1. a-InGaZnO (In:Ga:Zn = 2:1:3), Zn atom (bonded to 5 O at 1.95 to 2.18 Å), pristine structure from quench run 5: LAK on r²SCAN geometries (remark: such values missed their lab check; a learned potential made the glass) ⁶⁷Zn NQCC (C_Q) -27.4 MHz
2. H-terminated Si0.5Ge0.5(100)-(2×1) with one H per dimer atom, reaction Si-H* + SiCl4 → Si-SiCl3* + HCl (ligand exchange on a hydrogen-ended surface), A = 1.22 nm² per surface cell: r²SCAN+rVV10 (remark: one random arrangement of the alloy) interatomic distance of the newly created Si-Si bond in the reaction product 2.32 angstrom
3. saddle point for the gas-phase RuOF4 + SiH(CH3)3 → RuH(O)F3 + SiF(CH3)3 ligand-exchange reaction, on the singlet surface: ωB97X-D3(BJ) r_Ru–F (breaking bond) 1.98 angstrom, Mayer bond order of the breaking Ru–F bond 0.54, r_Si–H (breaking bond) 1.62 angstrom, Mayer bond order of the breaking Si–H bond 0.42, distance between the Ru and H atoms of the bond being made 1.76 angstrom, Mayer bond order (MBO) of the Ru–H bond being formed 0.46
4. Si vacancy near the interface of HfO2/SiO2 on Si0.5Ge0.5(001) strained in-plane to Si, interface 1, upper (001) surface of Si0.5Ge0.5 adjoining SiO2: site 7.4 Å within Si0.5Ge0.5, bonded to 4 Si: HSE06 hybrid DFT (remark: one site in one model) net magnetic moment (spin only) in charge state -1 1 μB, closest Si–Si distance across the vacancy at charge -1 2.83 angstrom, largest Hirshfeld-projected spin on any one atom, an Si atom, charge state -1 0.21 μB